Computed values

DD-RSH-CAM run on tetragonal NaTlS (sodium thallium sulfide) (#129) finished: calculated E_g (direct) = 1.991 eV